Relaxed structures from a DFT study of the etch step (*O)(*Si)(*SiCl)SiCl + HCl(g) → (*O)(*Si)SiCl2 + *SiHCl (HCl breaking the Si-Si dimer bond; O inserted in one of its back bonds) on Si(100)-(2×1), with one Cl on each dimer atom

They can include metastable forms, forms that only their symmetry keeps from distorting, and reference structures, such as a clean host or a free molecule. Many lattices were held, and may come from another functional. Learned potentials proposed many of the starting structures, and made any amorphous part.

A slab (9 Cl, 17 H, 1 O and 56 Si atoms), relaxed in r2SCAN+rVV10 with the first 32 atoms held:
83
Lattice="10.8715 0 0 0 10.8715 0 0 0 27.5" pbc="T T F"
H 0.805 0.805 6.004
H 6.24 0.804 6
H 1.913 1.913 6.004
H 7.35 1.914 6
H 3.523 3.523 6.004
H 8.958 3.522 6
H 4.63 4.63 6.004
H 10.068 4.632 6
H 0.804 6.24 6
H 6.241 6.241 6.004
H 1.914 7.35 6
H 7.348 7.348 6.004
H 3.522 8.958 6
H 8.959 8.959 6.004
H 4.632 10.068 6
H 10.066 10.066 6.004
Si 0 0 6.927
Si 5.436 0 6.927
Si 2.718 2.718 6.927
Si 8.154 2.718 6.927
Si 0 5.436 6.927
Si 5.436 5.436 6.927
Si 2.718 8.154 6.927
Si 8.154 8.154 6.927
Si 4.077 1.359 8.286
Si 9.513 1.359 8.286
Si 1.359 4.077 8.286
Si 6.795 4.077 8.286
Si 4.077 6.795 8.286
Si 9.513 6.795 8.286
Si 1.359 9.513 8.286
Si 6.795 9.513 8.286
Si 8.13 0.023 9.64
Si 5.45 2.705 9.645
Si 10.856 2.734 9.634
Si 8.164 5.417 9.629
Si 2.7 5.456 9.641
Si 0.034 8.123 9.639
Si 5.413 8.177 9.644
Si 2.739 10.851 9.653
Si 1.369 1.377 10.935
Si 4.085 4.097 10.937
Si 6.796 6.798 10.919
Si 9.527 9.511 10.9
Si 9.489 4.059 11.035
Si 6.781 1.358 11.069
Si 1.366 6.78 11.082
Si 4.075 9.503 11.089
Si 8.166 8.163 12.222
Si 0.013 10.86 12.228
Si 2.716 2.761 12.267
Si 5.454 5.446 12.265
Si 10.824 5.417 12.419
Si 5.424 0.013 12.48
Si 8.154 2.704 12.454
Si 2.735 8.124 12.496
Si 9.532 1.227 13.692
Si 3.998 1.452 13.736
Si 1.243 3.926 13.698
Si 6.768 4.145 13.718
Si 9.453 6.857 13.692
Si 6.887 9.468 13.693
Si 1.31 9.569 13.707
Si 4.228 6.769 13.774
Si 2.199 0.496 14.933
Si 0.413 2.118 14.918
O 1.988 4.777 14.899
Si 7.679 5.949 14.937
Si 6.022 7.708 14.931
Si 10.397 8.628 14.91
Si 8.674 10.32 14.931
Si 5.022 3.19 14.965
Si 3.55 5.077 15.26
Cl 5.671 2.499 16.808
Cl 0 2.722 16.835
Cl 0.055 8.093 16.823
Cl 5.584 8.335 16.84
Cl 2.697 0.016 16.867
Cl 8.168 5.446 16.868
Cl 8.265 10.825 16.879
Cl 3.614 5.547 17.24
H 3.827 2.652 18.571
Cl 3.082 2.594 19.614

A slab (9 Cl, 17 H, 1 O and 56 Si atoms), relaxed in r2SCAN+rVV10 with the first 32 atoms held:
83
Lattice="10.8715 0 0 0 10.8715 0 0 0 27.5" pbc="T T F"
H 0.805 0.805 6.004
H 6.24 0.804 6
H 1.913 1.913 6.004
H 7.35 1.914 6
H 3.523 3.523 6.004
H 8.958 3.522 6
H 4.63 4.63 6.004
H 10.068 4.632 6
H 0.804 6.24 6
H 6.241 6.241 6.004
H 1.914 7.35 6
H 7.348 7.348 6.004
H 3.522 8.958 6
H 8.959 8.959 6.004
H 4.632 10.068 6
H 10.066 10.066 6.004
Si 0 0 6.927
Si 5.436 0 6.927
Si 2.718 2.718 6.927
Si 8.154 2.718 6.927
Si 0 5.436 6.927
Si 5.436 5.436 6.927
Si 2.718 8.154 6.927
Si 8.154 8.154 6.927
Si 4.077 1.359 8.286
Si 9.513 1.359 8.286
Si 1.359 4.077 8.286
Si 6.795 4.077 8.286
Si 4.077 6.795 8.286
Si 9.513 6.795 8.286
Si 1.359 9.513 8.286
Si 6.795 9.513 8.286
Si 8.13 0.023 9.64
Si 5.45 2.705 9.645
Si 10.855 2.734 9.635
Si 8.163 5.418 9.629
Si 2.701 5.455 9.641
Si 0.034 8.123 9.639
Si 5.412 8.177 9.644
Si 2.739 10.852 9.652
Si 1.369 1.378 10.936
Si 4.085 4.097 10.937
Si 6.796 6.798 10.92
Si 9.526 9.511 10.9
Si 9.488 4.059 11.035
Si 6.78 1.358 11.069
Si 1.366 6.78 11.081
Si 4.074 9.504 11.089
Si 8.166 8.163 12.221
Si 0.013 10.859 12.227
Si 2.717 2.76 12.269
Si 5.454 5.445 12.266
Si 10.823 5.417 12.418
Si 5.423 0.014 12.481
Si 8.153 2.704 12.454
Si 2.734 8.124 12.496
Si 9.531 1.226 13.691
Si 3.997 1.452 13.74
Si 1.243 3.926 13.696
Si 6.768 4.143 13.722
Si 9.452 6.856 13.692
Si 6.887 9.467 13.693
Si 1.309 9.569 13.706
Si 4.226 6.769 13.772
Si 2.196 0.495 14.934
Si 0.411 2.118 14.915
O 1.986 4.778 14.899
Si 7.679 5.95 14.936
Si 6.02 7.707 14.93
Si 10.397 8.627 14.91
Si 8.673 10.319 14.931
Si 5.02 3.19 14.971
Si 3.547 5.079 15.26
Cl 5.656 2.508 16.82
Cl 10.87 2.725 16.832
Cl 0.059 8.09 16.821
Cl 5.58 8.334 16.838
Cl 2.69 0.017 16.87
Cl 8.167 5.451 16.868
Cl 8.262 10.829 16.877
Cl 3.608 5.55 17.241
H 3.742 2.756 18.565
Cl 3.026 2.643 19.622

A slab (9 Cl, 17 H, 1 O and 56 Si atoms), relaxed in r2SCAN+rVV10 with the first 32 atoms held:
83
Lattice="10.8715 0 0 0 10.8715 0 0 0 27.5" pbc="T T F"
H 0.805 0.805 6.004
H 6.24 0.804 6
H 1.913 1.913 6.004
H 7.35 1.914 6
H 3.523 3.523 6.004
H 8.958 3.522 6
H 4.63 4.63 6.004
H 10.068 4.632 6
H 0.804 6.24 6
H 6.241 6.241 6.004
H 1.914 7.35 6
H 7.348 7.348 6.004
H 3.522 8.958 6
H 8.959 8.959 6.004
H 4.632 10.068 6
H 10.066 10.066 6.004
Si 0 0 6.927
Si 5.436 0 6.927
Si 2.718 2.718 6.927
Si 8.154 2.718 6.927
Si 0 5.436 6.927
Si 5.436 5.436 6.927
Si 2.718 8.154 6.927
Si 8.154 8.154 6.927
Si 4.077 1.359 8.286
Si 9.513 1.359 8.286
Si 1.359 4.077 8.286
Si 6.795 4.077 8.286
Si 4.077 6.795 8.286
Si 9.513 6.795 8.286
Si 1.359 9.513 8.286
Si 6.795 9.513 8.286
Si 8.139 0.016 9.637
Si 5.451 2.702 9.642
Si 10.865 2.73 9.64
Si 8.157 5.425 9.631
Si 2.699 5.458 9.646
Si 0.037 8.123 9.641
Si 5.408 8.163 9.635
Si 2.725 0.003 9.654
Si 4.075 4.083 10.936
Si 6.773 6.785 10.936
Si 9.536 9.512 10.908
Si 1.378 1.402 10.983
Si 9.509 4.079 11.018
Si 4.045 9.485 11.041
Si 6.787 1.351 11.054
Si 1.374 6.792 11.09
Si 8.162 8.154 12.211
Si 2.736 2.798 12.341
Si 5.432 5.407 12.285
Si 0.03 10.848 12.254
Si 8.181 2.717 12.405
Si 10.838 5.427 12.428
Si 5.413 10.824 12.397
Si 2.726 8.155 12.51
Si 4.005 1.324 13.671
Si 9.573 1.295 13.659
Si 6.79 4.106 13.687
Si 9.437 6.852 13.691
Si 6.879 9.479 13.656
Si 1.288 4.034 13.795
Si 4.25 6.803 13.758
Si 1.268 9.541 13.797
Si 2.193 0.499 14.949
Si 0.45 2.171 14.931
Si 5.183 2.907 14.886
Si 7.675 5.909 14.918
Si 6.069 7.711 14.926
Si 10.246 8.675 14.936
Si 8.623 10.428 14.864
H 4.098 3.902 15.02
O 1.851 4.998 15.021
Si 3.047 5.951 15.556
Cl 2.334 7.72 16.3
Cl 5.767 2.315 16.748
Cl 8.208 0.076 16.804
Cl 8.128 5.339 16.839
Cl 2.703 0.157 16.912
Cl 10.85 2.689 16.863
Cl 5.717 8.283 16.869
Cl 10.223 8.243 16.953
Cl 3.915 5.173 17.232

A slab (9 Cl, 17 H, 1 O and 56 Si atoms), relaxed in r2SCAN+rVV10 with the first 32 atoms held:
83
Lattice="10.8715 0 0 0 10.8715 0 0 0 27.5" pbc="T T F"
H 0.805 0.805 6.004
H 6.24 0.804 6
H 1.913 1.913 6.004
H 7.35 1.914 6
H 3.523 3.523 6.004
H 8.958 3.522 6
H 4.63 4.63 6.004
H 10.068 4.632 6
H 0.804 6.24 6
H 6.241 6.241 6.004
H 1.914 7.35 6
H 7.348 7.348 6.004
H 3.522 8.958 6
H 8.959 8.959 6.004
H 4.632 10.068 6
H 10.066 10.066 6.004
Si 0 0 6.927
Si 5.436 0 6.927
Si 2.718 2.718 6.927
Si 8.154 2.718 6.927
Si 0 5.436 6.927
Si 5.436 5.436 6.927
Si 2.718 8.154 6.927
Si 8.154 8.154 6.927
Si 4.077 1.359 8.286
Si 9.513 1.359 8.286
Si 1.359 4.077 8.286
Si 6.795 4.077 8.286
Si 4.077 6.795 8.286
Si 9.513 6.795 8.286
Si 1.359 9.513 8.286
Si 6.795 9.513 8.286
Si 8.13 0.023 9.64
Si 5.45 2.705 9.645
Si 10.855 2.734 9.635
Si 8.163 5.418 9.629
Si 2.701 5.455 9.641
Si 0.034 8.123 9.639
Si 5.413 8.177 9.644
Si 2.739 10.852 9.652
Si 1.369 1.377 10.935
Si 4.085 4.097 10.937
Si 6.796 6.798 10.92
Si 9.526 9.511 10.899
Si 9.487 4.059 11.035
Si 6.78 1.358 11.069
Si 1.365 6.78 11.081
Si 4.074 9.504 11.089
Si 8.165 8.164 12.221
Si 0.013 10.859 12.227
Si 2.715 2.762 12.269
Si 5.454 5.446 12.266
Si 10.822 5.417 12.418
Si 5.422 0.015 12.481
Si 8.152 2.704 12.455
Si 2.733 8.125 12.496
Si 9.531 1.226 13.69
Si 3.996 1.453 13.74
Si 1.24 3.928 13.697
Si 6.767 4.144 13.723
Si 9.451 6.857 13.692
Si 6.886 9.469 13.692
Si 1.309 9.57 13.707
Si 4.227 6.77 13.772
Si 2.195 0.497 14.935
Si 0.409 2.12 14.916
O 1.984 4.781 14.898
Si 7.678 5.952 14.937
Si 6.019 7.71 14.931
Si 10.396 8.629 14.91
Si 8.672 10.321 14.932
Si 5.018 3.192 14.971
Si 3.545 5.081 15.26
Cl 5.655 2.511 16.821
Cl 10.862 2.722 16.832
Cl 0.059 8.093 16.821
Cl 5.578 8.341 16.837
Cl 2.688 0.022 16.873
Cl 8.169 5.455 16.87
Cl 8.261 10.829 16.879
Cl 3.607 5.554 17.239
H 3.758 2.69 18.581
Cl 2.995 2.643 19.61

A slab (9 Cl, 17 H, 1 O and 56 Si atoms), relaxed in r2SCAN+rVV10 with the first 32 atoms held:
83
Lattice="10.8715 0 0 0 10.8715 0 0 0 27.5" pbc="T T F"
H 0.805 0.805 6.004
H 6.24 0.804 6
H 1.913 1.913 6.004
H 7.35 1.914 6
H 3.523 3.523 6.004
H 8.958 3.522 6
H 4.63 4.63 6.004
H 10.068 4.632 6
H 0.804 6.24 6
H 6.241 6.241 6.004
H 1.914 7.35 6
H 7.348 7.348 6.004
H 3.522 8.958 6
H 8.959 8.959 6.004
H 4.632 10.068 6
H 10.066 10.066 6.004
Si 0 0 6.927
Si 5.436 0 6.927
Si 2.718 2.718 6.927
Si 8.154 2.718 6.927
Si 0 5.436 6.927
Si 5.436 5.436 6.927
Si 2.718 8.154 6.927
Si 8.154 8.154 6.927
Si 4.077 1.359 8.286
Si 9.513 1.359 8.286
Si 1.359 4.077 8.286
Si 6.795 4.077 8.286
Si 4.077 6.795 8.286
Si 9.513 6.795 8.286
Si 1.359 9.513 8.286
Si 6.795 9.513 8.286
Si 8.13 0.023 9.64
Si 5.45 2.705 9.645
Si 10.855 2.734 9.634
Si 8.163 5.418 9.629
Si 2.701 5.456 9.641
Si 0.034 8.123 9.639
Si 5.413 8.177 9.644
Si 2.739 10.851 9.652
Si 1.369 1.377 10.934
Si 4.085 4.097 10.936
Si 6.796 6.798 10.92
Si 9.526 9.511 10.9
Si 9.487 4.059 11.034
Si 6.78 1.358 11.069
Si 1.366 6.78 11.081
Si 4.074 9.503 11.089
Si 8.165 8.164 12.222
Si 0.013 10.86 12.227
Si 2.715 2.761 12.266
Si 5.454 5.446 12.266
Si 10.821 5.418 12.417
Si 5.423 0.014 12.48
Si 8.153 2.704 12.454
Si 2.734 8.125 12.497
Si 9.532 1.228 13.691
Si 3.997 1.453 13.737
Si 1.241 3.928 13.693
Si 6.768 4.145 13.72
Si 9.452 6.857 13.693
Si 6.887 9.47 13.694
Si 1.309 9.57 13.708
Si 4.228 6.771 13.774
Si 2.197 0.497 14.933
Si 0.413 2.12 14.916
O 1.985 4.786 14.89
Si 7.678 5.951 14.937
Si 6.021 7.71 14.932
Si 10.397 8.629 14.911
Si 8.674 10.322 14.933
Si 5.019 3.192 14.966
Si 3.546 5.08 15.258
Cl 5.649 2.505 16.816
Cl 0.002 2.726 16.834
Cl 0.058 8.093 16.822
Cl 5.577 8.335 16.84
Cl 2.691 0.022 16.871
Cl 8.164 5.449 16.869
Cl 8.264 10.831 16.879
Cl 3.604 5.539 17.241
H 3.789 2.663 18.612
Cl 3.163 2.561 19.727
